{"compound": "monoclinic Ca₃MnO₄", "space_group": "C2/m", "method": "r2SCAN+U", "3d-projected electron count per Mn site in the occupied bands": 5.2, "occupied Mn 3d band centre relative to the VBM [eV]": -2.52, "2p-projected electron count per O site in the occupied bands": 5.4, "occupied O 2p band centre relative to the VBM [eV]": -2.33}